InAlP2 (P-4m2) with O on 6.25% of the P sites (1.4×10²¹ cm⁻³), ordered alloy, periodic array of neutral dopants, at the undoped r2SCAN lattice, no spin-orbit coupling / r2SCAN (remark: not checked against measurements) / calculated centre of gravity of the minority-spin impurity band in the band gap above the top of the valence band: 1.16 eV / calculated E_min − E_V for the minority-spin impurity band in the band gap: 0.75 eV / calculated minority-spin in-gap impurity band maximum above the valence band edge: 1.26 eV / in-gap impurity band (IB) occupancy for minority spin: 0.0 % / percentage oxygen character of the dopant-induced in-gap band in the minority spin channel: 10 % / in-gap IB weight on the NN atoms of O (minority spin, ↓): 45 %
beta-Ga2O3 (C2/m) containing 1.6×10²¹ lead atoms per cubic centimeter in place of 4.17% of its gallium atoms, periodic supercell, dopant charge state q = 0, site next to 6 O, undoped r2SCAN cell parameters, site point group m, SOC not included / r2SCAN (remark: not checked against measurements; another form is close in energy, and other methods may prefer it; its carriers are neither clearly free nor bound) / calculated centre of gravity of the minority-spin impurity band in the band gap above the top of the valence band: 2.88 eV / calculated E_min − E_V for the minority-spin impurity band in the band gap: 2.35 eV / calculated minority-spin in-gap impurity band maximum above the valence band edge: 3.01 eV / in-gap impurity band (IB) occupancy for minority spin: 2 % / percentage lead character of the dopant-induced in-gap band in the minority spin channel: 36 % / in-gap IB weight on the NN atoms of Pb (minority spin, ↓): 47 %
AlAs (F-43m) at a substitutional Ge doping level of 6.8×10²⁰ cm⁻³ (Al-site dopant fraction x = 3.12%), without spin-orbit coupling, periodic arrangement of neutral dopant atoms, undoped bulk r2SCAN cell dimensions / TASK on r²SCAN geometries (remark: not checked against measurements) / calculated centre of gravity of the minority-spin impurity band in the band gap above the top of the valence band: 2.40 eV / calculated E_min − E_V for the minority-spin impurity band in the band gap: 2.12 eV / calculated minority-spin in-gap impurity band maximum above the valence band edge: 2.47 eV / in-gap impurity band (IB) occupancy for minority spin: 2 % / percentage germanium character of the dopant-induced in-gap band in the minority spin channel: 32 % / in-gap IB weight on the NN atoms of Ge (minority spin, ↓): 44 %
2H-MoTe2 (space group P63/mmc) with Sn replacing 4.17% of the Mo atoms (5.4×10²⁰ cm⁻³), neutral dopants periodically arranged in the layered bulk, cell fixed to the undoped r2SCAN+rVV10 one, spin-orbit interaction omitted / LAK on r²SCAN+rVV10 geometries (remark: not checked against measurements; the valence band edge is ill-defined) / calculated centre of gravity of the minority-spin impurity band in the band gap above the top of the valence band: 0.42 eV / calculated E_min − E_V for the minority-spin impurity band in the band gap: -0.03 eV / calculated minority-spin in-gap impurity band maximum above the valence band edge: 0.54 eV / in-gap impurity band (IB) occupancy for minority spin: 33 % / percentage tin character of the dopant-induced in-gap band in the minority spin channel: 2 % / in-gap IB weight on the NN atoms of Sn (minority spin, ↓): 5 %